1. α-AgSbS2 (C2/c, #15), silver 3d5/2 core state: HSE06 binding energy relative to the valence band maximum 365.02 eV
2. fergusonite NbLuO4, oxygen 1s core state: HSE06 binding energy relative to the valence band maximum 526.48 eV
3. cubic ordered ZnSe0.875S0.125 (F-43m, #216), zinc 2p3/2 core state: HSE06 binding energy relative to the valence band maximum 1018.18 eV
4. C9H15GdO12 (Cc), O 1s core level, reference: IrO2, in space group 136: r²SCAN binding energy relative to the valence band maximum 530.22 eV, core-level shift 0.22 eV, initial-state core-level shift -2.73 eV, screening correction to the initial-state core-level shift 2.96 eV
5. rhombohedral ordered ZnSe0.75S0.25 (R3m, #160), selenium 3d core state, reference: 2H-NbSe2, in space group 194: r²SCAN binding energy relative to the valence band maximum 53.49 eV, core-level shift 0.39 eV, initial-state core-level shift -0.45 eV, screening correction to the initial-state core-level shift 0.84 eV
6. La2NiO4 (I4/mmm), Ni 2p3/2 core level: r2SCAN+U binding energy relative to the valence band maximum 856.00 eV
7. rhombohedral Bi2GeTe4 (R-3m, #166), germanium 3d core state, reference: germanium, in space group 227: r²SCAN binding energy relative to the valence band maximum 29.64 eV, core-level shift 0.28 eV, initial-state core-level shift 0.30 eV, screening correction to the initial-state core-level shift -0.02 eV
8. pyrite-type GeN2 (Pa-3, #205), nitrogen 1s core state, reference: TiN, in space group 225: r²SCAN binding energy relative to the valence band maximum 398.15 eV, core-level shift 0.98 eV, initial-state core-level shift 0.09 eV, screening correction to the initial-state core-level shift 0.89 eV
9. tetragonal Mg3BN3 (P4/mmm, #123), magnesium 2p core state, reference: magnesium, in space group 194: r²SCAN binding energy relative to the valence band maximum 49.98 eV, core-level shift 0.48 eV, initial-state core-level shift -1.22 eV, screening correction to the initial-state core-level shift 1.70 eV
10. grattarolaite (Fe3O7P), phosphorus 2p3/2 core state: HSE06 binding energy relative to the valence band maximum 130.02 eV
11. cubic Cr4InCuS8 (F-43m, #216), chromium 2p core state, reference: chromium, in space group 229: r²SCAN binding energy relative to the valence band maximum 574.23 eV, core-level shift -0.03 eV, initial-state core-level shift -0.99 eV, screening correction to the initial-state core-level shift 0.95 eV
12. orthorhombic CuYS2 (Pnma, #62), yttrium 3d core state, reference: yttrium, in space group 194: r²SCAN binding energy relative to the valence band maximum 156.79 eV, core-level shift 0.99 eV, initial-state core-level shift -0.26 eV, screening correction to the initial-state core-level shift 1.25 eV
13. orthorhombic AgTlTeO3 (Iba2, #45), oxygen 1s core state: HSE06 binding energy relative to the valence band maximum 527.39 eV
14. γ-SeO2, selenium 3d core state, reference: 2H-NbSe2, in space group 194: r²SCAN binding energy relative to the valence band maximum 56.65 eV, core-level shift 3.55 eV, initial-state core-level shift 1.92 eV, screening correction to the initial-state core-level shift 1.63 eV
15. delafossite CuScO2 (R-3m), Sc 2p3/2 core level: HSE06 binding energy relative to the valence band maximum 399.34 eV
16. orthorhombic ZnH4P2O4 (Pmma, #51), oxygen 1s core state: HSE06 binding energy relative to the valence band maximum 527.87 eV
17. α-quartz GeO2 (P3121, #152), oxygen 1s core state, reference: IrO2, in space group 136: r²SCAN binding energy relative to the valence band maximum 528.69 eV, core-level shift -1.31 eV, initial-state core-level shift -3.69 eV, screening correction to the initial-state core-level shift 2.38 eV
18. orthorhombic TiK2O3 (Cmcm, #63), titanium 2p core state, reference: titanium, in space group 194: r²SCAN binding energy relative to the valence band maximum 454.67 eV, core-level shift 0.87 eV, initial-state core-level shift -1.59 eV, screening correction to the initial-state core-level shift 2.46 eV
19. jacobsite (Fe2MnO4), oxygen 1s core state: HSE06 binding energy relative to the valence band maximum 527.97 eV
20. Ruddlesden-Popper Sr2TiO4 (I4/mmm), O 1s core level: HSE06 binding energy relative to the valence band maximum 526.18 eV
21. kesterite SnZnCu2Se4 (I-4, #82), zinc 2p core state, reference: zinc, in space group 194: r²SCAN binding energy relative to the valence band maximum 1021.80 eV, core-level shift 0.00 eV, initial-state core-level shift -0.72 eV, screening correction to the initial-state core-level shift 0.73 eV
22. cubic ordered Cd0.125Zn0.875Se (F-43m, #216), zinc 2p core state, reference: zinc, in space group 194: r²SCAN binding energy relative to the valence band maximum 1021.21 eV, core-level shift -0.59 eV, initial-state core-level shift -1.73 eV, screening correction to the initial-state core-level shift 1.14 eV
23. SrAg2V4O12 (P4/nbm), Ag 3d5/2 core level: HSE06 binding energy relative to the valence band maximum 363.46 eV
24. orthorhombic AlF3 (Cmcm, #63), fluorine 1s core state: HSE06 binding energy relative to the valence band maximum 680.43 eV
25. β-Si3N4, silicon 2p core state, reference: silicon, in space group 227: r²SCAN binding energy relative to the valence band maximum 100.44 eV, core-level shift 1.65 eV, initial-state core-level shift 0.05 eV, screening correction to the initial-state core-level shift 1.60 eV
26. orthorhombic Cu3BaO4 (Cmmm, #65), barium 3d core state, reference: barium, in space group 229: r²SCAN binding energy relative to the valence band maximum 779.26 eV, core-level shift -1.24 eV, initial-state core-level shift -2.88 eV, screening correction to the initial-state core-level shift 1.64 eV
27. monoclinic FeCoP4O12 (C2/c, #15), cobalt 2p3/2 core state: r2SCAN+U binding energy relative to the valence band maximum 781.25 eV
28. orthorhombic Bi2GeO5 (Cmc21, #36), oxygen 1s core state, reference: IrO2, in space group 136: r²SCAN binding energy relative to the valence band maximum 528.43 eV, core-level shift -1.57 eV, initial-state core-level shift -2.82 eV, screening correction to the initial-state core-level shift 1.26 eV
29. monoclinic BiSbTe3 (P2/m, #10), antimony 3d core state, reference: antimony, in space group 166: r²SCAN binding energy relative to the valence band maximum 528.61 eV, core-level shift 0.41 eV, initial-state core-level shift 0.14 eV, screening correction to the initial-state core-level shift 0.26 eV
30. orthorhombic CaVO3 (Pnma), O 1s core level: r2SCAN+U binding energy relative to the valence band maximum 528.79 eV
31. M-type LuTaO4 (C2/c), Ta 4f core level, reference: tantalum, in space group 229: r²SCAN binding energy relative to the valence band maximum 23.42 eV, core-level shift 1.82 eV, initial-state core-level shift -0.14 eV, screening correction to the initial-state core-level shift 1.96 eV
32. blossite (V2Cu2O7), copper 2p3/2 core state: HSE06 binding energy relative to the valence band maximum 928.93 eV